CCoLa4 [P2/m, #10]; r2SCAN+rVV10; product of resistivity and electron mean free path along the least favourable axis: 91.0 ×10⁻¹⁶ Ω m²
Au6ScZn8 [R-3, #148], 197Au Mössbauer parameters; r2SCAN; Au quadrupole splitting: -1.55 mm/s; electric field gradient V_zz at Au: -14.1 ×10²¹ V/m²; Au quadrupolar asymmetry parameter η_Q: 0.48
C22H30O4S2Si2 [P-1, #2]; r2SCAN+rVV10 shifted to the HSE06 gap; ideal solar conversion efficiency of a 0.5 micron thick PV cell without phonon-assisted absorption: 1.3 %
AsBi3S3 [P21/m, #11]; HSE06 + SOC; intrinsic S(900 K) along the σ_max axis: -2 uV/K
La2Mg15Sc2 [R-3m, #166]; r2SCAN; mean Sc spin magnetic moment including the spin polarization it induces: 0.72 Bohr magnetons
Rh2FeSn [I4/mmm]; r2SCAN + SOC; rhodium orbital moment m_orb for S ∥ c: 0.030 Bohr magnetons; iron orbital moment m_orb for S ∥ c: 0.065 Bohr magnetons; orbital moment of Rh for a-axis magnetisation: 0.027 Bohr magnetons; orbital moment of Fe for a-axis magnetisation: 0.054 Bohr magnetons
SrPd3AuIn [P-6m2], 197Au Mössbauer spectrum; r2SCAN; Au quadrupole splitting: -2.76 mm/s; electric field gradient V_zz at Au: -26.1 ×10²¹ V/m²; Au quadrupolar asymmetry parameter η_Q: 0.00
ZnS (110) (F-43m)/Bi2Te3 (0001) (R-3m) interface; r2SCAN+rVV10 with HSE06 band edges; valence-band edge of ZnS above that of Bi2Te3: -1.13 eV; conduction-band edge of ZnS above that of Bi2Te3: 2.19 eV